DFT results

the gas-phase dissociative electron attachment e⁻ + Y(NEtMe)2(OH) → Y(NEtMe)(OH) + NEtMe⁻ | r²SCAN-D4//ωB97X-D3(BJ) (remark: not checked against measurements) | thermodynamic threshold energy at 0 K 2.73 eV
TaSi₂ [P6₂22, no. 180], rhodium diffusing by the vacancy mechanism, Si-substitutional, in a pair with V_Si, rich limits at Δμi = 0 or zero vacancy formation energy, whichever is reached first, without other compounds | PBEsol on r²SCAN geometries (remark: the same calculation in r2SCAN missed its lab check; diffusion in real samples may be far faster) | activation energy for diffusion including vacancy formation in the tantalum-rich limit 2.14 eV | activation energy for diffusion including vacancy formation in the silicon-rich limit 3.02 eV